DFT results

Crystal	Space group	Functional	Remark	Formation energy [eV atom⁻¹]	measured
CoMn₃	Pm3̄m, no. 221	DFT-PBEsol	doubtful	0.0	-
Ba₂Ag₂AsBi	P6̄m2, no. 187	PET-MAD-S 1.6 (machine-learned potential)	-	-0.9	-
GaIn₂LuN₄	P3m1, no. 156	DFT-r2SCAN	-	-0.6	-
Pb2CdO2I2	C2/m	DFT (LDA)	-	-1.2	-
ordered Ba₃.₅Ca₀.₅Cd	P1, no. 1	r2SCAN+D3(BJ)	-	-0.1	-
W₂Ca₃P₆	I4/mmm, no. 139	PET-OMat-S (machine-learned potential)	-	-0.5	-
IrBaCsH₆	F4̄3m, no. 216	rev-vdW-DF2	-	-0.5	-
PbZrO₃ (lead(II) zirconate)	P2₁/m, no. 11	MACE-MPA-0 (machine-learned potential)	-	-2.6	-
AlTa	I4₁/amd, no. 141	MS2	doubtful: it includes the strain energy of another functional's geometry	-0.2	AlTa (phase not stated): formation enthalpy -19.2 kcal/mol (298 K)
Ti2TaW2N5	P3m1	MACE-MPA-0 (machine-learned potential)	-	-0.9	-
ZnCa₂Si	Amm2, no. 38	DFT-PBEsol	-	-0.4	-
Ti₂S₂SeTe	P3m1, no. 156	rMS-RPBEl	doubtful: it includes the strain energy of another functional's geometry	-1.1	-
Pd10ZnCd	C2/m	MACE-MPA-0 (machine-learned potential)	-	-0.2	-
Mg₂SnO₄ (magnesium orthostannate)	Pbam, no. 55	DFT-PBEsol	-	-2.4	-
Al₂Cd₂ZnS₆	P1, no. 1	PET-MAD-S 1.6 (machine-learned potential)	-	-1.1	-
Bi₂Ru₃Ti₂	R3m, no. 160	DFT-PBEsol	-	-0.2	-